Simulation summary

[PBEsol ΔSCF on r2SCAN+rVV10 geometries] clean (110) surface of NiAl, surface Al atom (bonded to 6 Ni and 4 Al, and to Ni of the adsorbate; level with the adsorbate-free surface's top heavy atom; one of 2 alike) beside intact adsorbed Ni(CO)4, coverage 1.08 per nm² (remark: its lab check passed, but had no case like this; partly dissociated, with a bond stretched by over 18%; its calibration, in a metal, may not carry over; at best metastable, as a reacted form is lower): core-level Al 2p3/2 binding energy (from the Fermi level, calibrated to one measured line) = 72.67 eV
[PBEsol ΔSCF on r2SCAN+rVV10 geometries] a-Al2O3 (7.2 OH/nm²), surface Al atom (bonded to 5 O, and to F of the adsorbate; 1.9 Å below the adsorbate-free surface's top heavy atom) beside intact adsorbed XeF2, coverage 0.90 per nm² (remark: its lab check passed, but had no case like this; one small patch, and a learned potential made the glass; the surface is metastable, as it has a lower form; its calibration, in a metal, may not carry over; at best metastable, as a reacted form is lower): core-level Al 2p3/2 binding energy (from the vacuum level of the adsorbate-free surface, calibrated to one measured line) = 79.77 eV
[r2SCAN ΔSCF on r2SCAN+rVV10 geometries] clean Al(111) surface, surface Al atom (bonded to 9 Al, and to Mo of the adsorbate; 0.3 Å below the adsorbate-free surface's top heavy atom) beside the adsorbed product of the step MoF6 → MoF5* + F*, coverage 0.91 per nm² (remark: its lab check passed, but had no case like this; the product may have lower forms): core-level Al 2p3/2 binding energy (from the Fermi level, calibrated to one measured line) = 72.12 eV, core-level Al 2p3/2 binding-energy shift (relative to the substrate's own line) = -0.53 eV, initial-state part of the Al 2p3/2 shift (relative to the substrate's own line) = -0.59 eV, final-state (screening) part of the Al 2p3/2 shift (relative to the substrate's own line) = 0.06 eV
[r2SCAN ΔSCF on r2SCAN+rVV10 geometries] clean (110) surface of RuAl, surface Al atom (bonded to 6 Ru and 3 Al, and to F of the adsorbate; level with the adsorbate-free surface's top heavy atom) beside reacted CF2 (split into CF (on Ru) and F (on Al)), coverage 1.00 per nm² (remark: its lab check passed, but had no case like this; its calibration, in a metal, may not carry over; other products may be lower): core-level Al 2p3/2 binding energy (from the Fermi level, calibrated to one measured line) = 72.74 eV